DFT results

At the DD-RSH-CAM level, antimony at the molybdenum position (Sb_{Mo}) in 3R-molybdenum disulfide [R3m] (remark: this method missed its lab check) shows a charge-state transition level (0/1-) referenced to the VBM of 0.19 eV and a charge-state transition level (0/1-) under the CBM of 1.19 eV.
At the DFT-PBEsol level, monoclinic P21/c HfO2 with 6.25% cation-site Er doping and 1.56% of O sites vacant for charge compensation (zero stress, one Hf30Er2O63 special quasirandom structure (SQS)) (remark: not checked against measurements) shows a mean high-frequency relative permittivity of 4.87.
At the r2SCAN molecular dynamics level, the recoil ejection of SiF from the surface of Si(111) with an on-top H monolayer (one per top Si) in which F replaces H at an areal density of 0.9 nm⁻² (SiF group with 3 Si–Si bonds to the solid and its Si at 1.63 Å below the outermost atom, launched as a whole with 8.119 eV along the outward normal, 1.15 nm² surface cell, T = 0 K, single trajectory) shows a max. SiF restoring force of 4.91 eV/Å, a SiF displacement along the outward normal at peak force of 1.02 Å, a SiF desorption angle, measured from the normal as it comes clear of 1 degrees, an E_trans,∥(SiF) on clearing the surface of 0.00 eV, a kinetic energy of the SiF group about its centre of mass as it comes free of 0.06 eV and a lattice kinetic energy as the departing SiF clears the slab of 0.87 eV.
According to r2SCAN with HSE06 band edges, phosphorus at the nitrogen position (P_{N}) in Si2CN4 (silicon carbodiimide nitride) [Aea2] (on the 8b site with 1 C neighbours at a mean 1.21 Å, with chemical potentials relative to the elements of -1.09 eV for P and 0 eV for N) (remark: the host itself is unstable; the chemical potentials are unsure; not converged with the cell's size; not checked against measurements) has an E_f(q = +2, E_F = E_VBM) of 1.66 eV, an E_f(q = +1, E_F = E_VBM) of 2.53 eV, an E_f(q = 0, E_F = E_VBM) of 3.72 eV and a formation energy ΔE_f with the Fermi level at the center of the bandgap of 3.72 eV.
According to r2SCAN-D4/SMD//B3LYP-D4 with no outer waters, the aqueous conversion of [Cu(C6H15NO3)(H2O)]⁺ (roughly tetrahedral, singlet, ligand bound by 2 alcohol OH and 1 amine N, protonated at alcohol O and coordinated alcohol O ×2) to [Cu(C6H15NO3)(H2O)2]⁺ (tetrahedral, singlet, ligand bound by 1 alcohol OH and 1 amine N, protonated at alcohol O ×2 and coordinated alcohol O) (balanced by liquid water; ligand, in any protonation state: triethanolamine) (remark: not checked against measurements) has a standard ΔG at 25 °C of 20.9 kJ mol⁻¹.
At the scalar-relativistic r2SCAN level, an isolated pair of neutral H and Al atoms (lowest electronic state found, head-on collision, by centre-of-mass energy) (remark: not checked against measurements) shows a distance of closest approach r_0 at E = 1 eV of 1.083 Å, a distance of closest approach r_0 at E = 3 eV of 1.004 Å, a distance of closest approach r_0 at E = 10 eV of 0.840 Å, a distance of closest approach r_0 at E = 30 eV of 0.622 Å, a distance of closest approach r_0 at E = 100 eV of 0.3639 Å and a distance of closest approach r_0 at E = 300 eV of 0.212 Å.
According to PBEsol + Landauer transport, cobalt replacing aluminum at a Σ5 (310)[001] symmetrical tilt boundary in CsCl-structured RuAl (1.18 solute atoms/nm²) (remark: the same calculation in r2SCAN missed its lab check on pure metals' clean boundaries; the functionals differ widely on the added resistance; what a magnetic solute adds depends strongly on the functional; may not be converged) has a spin-up specific resistance of 4.56 fΩ m² and a spin-down specific resistance of 4.41 fΩ m².
At the DFT (LDA) level, Be-Si co-doped wurtzite AlN with 16.7% Be and 16.7% Si on the cation sites (zero stress, one Al32Be8Si8N48 special quasirandom structure (SQS)) (remark: the same calculation in HSE06 missed its lab check) shows a computed band-gap energy (counting any defect levels) of 3.84 eV.
At the r2SCAN+rVV10 level, w-AlN:Sc with Sc at 25% of cation sites (unstressed single-domain crystal, disorder represented by a single Al36Sc12N48 quasirandom cell) shows a d33 of 14.8 pm/V, a d31 of -5.5 pm/V, a d15 of -2.5 pm/V and a d33,f (clamped film, along c) of 9.06 pm/V.
According to DFT (r2SCAN), an In atom (bonded to 5 O; 3.93 Å from the defect) at an O vacancy (charge +2; the missing O was bonded to 2 In, 1 Ga and 1 Zn; nearest metals In at 2.1 Å, In at 2.3 Å, Ga at 2.4 Å, Zn at 2.9 Å and Ga at 3.3 Å) in amorphous 3:1:2 indium-gallium-zinc oxide (remark: not checked against measurements; a learned potential made the glass; includes a lasting rearrangement of the glass; without the cell's charged background, about 0.2 eV higher per unit of positive charge; with the core hole its sign may differ) has an initial-state In 1s binding energy relative to the average for indium in the defect-free film of -0.16 eV and a defect-induced initial-state shift in the In 1s binding energy of the same atom of -0.07 eV.
At the RPBE on r2SCAN geometries level, Cu migration by the vacancy mechanism in RuTi [Pm-3m] (on Ru's site, paired with a vacancy of Ru) (remark: not checked against measurements) shows a solute–vacancy binding energy (positive = attractive) of 0.03 eV.
At the r2SCAN-D4/SMD//B3LYP-D4 level, the aqueous oxidation of the Si-Si bond of Si(OH)3-SiH3 (a cluster model of silicon) by HO2⁻ (4 further explicit waters, etchant at 1 mol/L, multistep oxidation) (remark: this method missed its lab check) shows a complexation free energy at 25 °C (reactant complex minus separated reactants) of -20.7 kJ mol⁻¹, a G_rel of the 1st TS (forming Si–O bond, 25 °C, zero at separated reactants) of 20.5 kJ mol⁻¹, a free energy ΔG of the reaction intermediate referenced to infinitely separated reactants (adduct, 25 °C) of -4.2 kJ mol⁻¹, a Gibbs free energy of TS2 (Si–O formation, Si–Si and O–O cleavage, H transfer) relative to the separated reactants at 25 °C of -8.0 kJ mol⁻¹ and a relative Gibbs energy of the post-reaction complex (25 °C, separated reactants as zero) of -557.5 kJ mol⁻¹.
At the r2SCAN molecular dynamics level, a primary knock-on aluminum atom in Al2O3 (alumina) (structure: corundum, PKA coordination: 6 O, cell: 190 atoms, temperature: 0 K, recoil angle to [10-10]: ~3°, angle from head-on to a bonded neighbor: 37°, impact parameter: 0.6 Å (Al atom 2.7 Å ahead)) shows a largest single-atom E_kin excluding the struck atom, following a recoil of 42.8 eV of 13.5 eV, a largest single-atom E_kin excluding the struck atom, following a recoil of 51.4 eV of 17.9 eV, a largest single-atom E_kin excluding the struck atom, following a recoil of 61.6 eV of 23.4 eV, a largest single-atom E_kin excluding the struck atom, following a recoil of 74 eV of 30.1 eV, a largest single-atom E_kin excluding the struck atom, following a recoil of 81 eV of 33.8 eV and a largest single-atom E_kin excluding the struck atom, following a recoil of 88.7 eV of 37.7 eV.
According to r2SCAN+rVV10, a single Cu adatom on Cu(111) with Pb in a quarter of its top layer (remark: this method missed its lab check on metal adatoms; the added element's arrangement is assumed) has an adsorption energy relative to the free atom (negative = bound) of -3.198 eV.
At the r2SCAN+rVV10 level, a free-standing HfO2 slab (parent phase: polar orthorhombic Pca21, orientation: (010), cation layers: 6) (polar axis [001], F-substituted surfaces, 1 O per 26 Å² on each face exchanged for 2 F apiece) (remark: not checked against measurements) shows an E_surf (mean of both faces, relative to the crystal and free HF and H2O at 0 K) of 0.63 J m⁻², an energy with respect to the bulk monoclinic (P21/c) phase and isolated HF and H2O molecules at 0 K of 218.3 meV per cation, a parent-crystal ΔE vs. bulk monoclinic (P21/c) of 44.8 meV per cation, an energy of the exchange reaction between the bare film and HF, evolving H2O, per O replaced by 2 F (negative if exothermic) of -2.786 eV, an unsigned vacuum potential jump ΔV_vac between opposite faces of 0.01 eV and an IP − IP_bare (each from the bulk valence band edge and averaged over both faces) of 1.24 eV.
According to r2SCAN+rVV10//rev-vdW-DF2, the reaction Ni(iPr-dad)2* → Ni(CH3CH(CH3)NCHCHNC(CH3)CH3)(iPr-dad)* + H* on Al/Ni-terminated NiAl(110) precovered with 12.2 Al per nm² (1.64 nm² cell, iPr-dad: 1,4-diisopropyl-1,4-diazabutadiene) (remark: the same calculation in rev-vdW-DF2 missed its lab check on clean surfaces' barriers) has an intrinsic activation energy of the surface step, from the adsorbed reactant of 0.35 eV and an apparent activation energy relative to the gas-phase reactant of -0.89 eV.